First-principles data

[hybrid DFT (HSE06)] SrCuBi [P-6m2], (11-20) surface, 18.2 Å film (remark: doubtful: it includes the strain energy of another functional's geometry): surface formation energy = 0.69 J/m²
[DFT (PBEsol)] tetragonal SrLaRu₂Ge₂ [P4mm], neutral antisite Ru on the La sublattice, 24-atom cell, from the pure elements: ΔE_f = 3.96 eV
[DFT (PBEsol)] VRuIrGa [F-43m], (110) surface, 6.4 Å film: net magnetization = 0.00 μB/atom
[DFT (PBEsol)] SnGe2 [I41/amd], (001) surface, 4.5 Å film, hydrogen-capped: γ (relative to bulk and molecular H₂) = 0.432 J/m²
[PET-MAD-S 1.6 (machine-learned potential)] rhombohedral ordered Mg₀.₅Cd₀.₅Se₀.₅Te₀.₅ [R3m]: B_0 = 42 GPa
[rev-vdW-DF2] monoclinic AgPdZnSi₂ [C2]: average DOS within approximately ±0.4 eV of the Fermi level = 0.270 states/eV per atom
[DFT (r2SCAN)] trigonal K₂Pb₂Ge₂O₇ [P3̄], (101̄0) face, 10.0 Å film: electron affinity χ = 2.14 eV
[DFT (r2SCAN)] Pd [Fm-3m], Pt substituting for Pd, 1 in 27: cell parameter a = 3.912 Å, avg. dopant–NN distance (12 neighbors) = 2.767 Å, per-atom volume change ΔV/V_0 = 0.046 %
[r2SCAN+D3(BJ)] orthorhombic ordered BaSe₀.₂₅Te₀.₇₅ [Cmmm], neutral H interstitial defect, 32-atom cell, from the pure elements (remark: doubtful): ΔE_f = 1.72 eV
[PET-MAD-S 1.6 (machine-learned potential)] rhombohedral MgSc₂Pd₄Sn [R3̄m]: B_0 = 108 GPa
[N12] orthorhombic SrTi₂Nb₂O₆ [Cmmm], Cl at the O position (3-fold site), 1 in 18 (remark: doubtful: it includes the strain energy of another functional's geometry): substitution energy E_sub = 3.07 eV
[DFT (LDA)] Y3CuAl3Si2 [P-62m], (10-10) surface, 17.8 Å film: computed electronic band gap = 0.00 eV
[rev-vdW-DF2] Ge6TeSeS4 [Cm]: formation energy = -0.35 eV/atom
[hybrid DFT (HSE06)] monoclinic CaTi₂WO₈ [C2/m]: mean atomic volume = 12.3 A^3/atom
[DFT (PBEsol)] V6PtNi [Pm-3], neutral Pt vacancy, 32-atom cell: average DOS within approximately ±0.4 eV of the Fermi level = 1.282 states/eV per atom
[DFT (PBEsol)] hexagonal Y₃FeAl₃Sn₂ [P6̄2m]: mean atomic volume = 20.9 A^3/atom